First-principles data

titanium nickel silicide TiNi2Si6 (P-3m1), (0001) in-plane biaxial strain of -3%, no out-of-plane cell relaxation | DFT (r2SCAN) | mean distance to the nearest neighbour: 2.305 Å | shortest distance from Ti to its first shell of neighbours: 2.543 Å | longest distance from Ti to its first shell of neighbours: 2.719 Å
WMoIrCu (Pmm2), +2% uniaxial strain along [010], other dimensions held | DFT (r2SCAN) | mean distance to the nearest neighbour: 2.709 Å | shortest distance from Mo to its first shell of neighbours: 2.695 Å | longest distance from Mo to its first shell of neighbours: 2.836 Å
niobium vanadium oxide NbVO5 (P4/nmm), +2% uniaxial deformation along [001], cell otherwise fixed | DFT (r2SCAN) | mean distance to the nearest neighbour: 1.726 Å | shortest distance from V to its first shell of neighbours: 1.711 Å | longest distance from V to its first shell of neighbours: 1.711 Å
Ti-Pd-Au compound Ti2Pd3Au4 (C2/m), in the unit cell of Hf2Pd3Au4 | DFT (r2SCAN) | mean distance to the nearest neighbour: 2.765 Å | mean distance from the Ti site to its 12 nearest neighbours: 2.875 Å
Ag-Pt-Au compound AgPtAu6 (I4/mmm), (110) in-plane biaxial strain of +2.25%, no out-of-plane cell relaxation | DFT (r2SCAN) | mean distance to the nearest neighbour: 2.904 Å | shortest distance from Ag to its first shell of neighbours: 2.894 Å | longest distance from Ag to its first shell of neighbours: 3.004 Å
scandium carbide Sc4C (Cmce), in the unit cell of Sc4O | DFT (r2SCAN) | mean distance to the nearest neighbour: 2.257 Å | mean distance from the C site to its 6 nearest neighbours: 2.268 Å
Sr3Al3Ge2NbO14 (P321), in the unit cell of Sr3Ga3Ge2NbO14 | hybrid DFT (HSE06) | mean distance to the nearest neighbour: 1.875 Å | mean distance from the Al site to its 4 nearest neighbours: 1.784 Å
tin selenide SnSe2 (R-3m), +3% uniaxial deformation along [11-20], cell otherwise fixed | HSE06+D3 | mean distance to the nearest neighbour: 2.687 Å | shortest distance from Se to its first shell of neighbours: 2.687 Å | longest distance from Se to its first shell of neighbours: 2.728 Å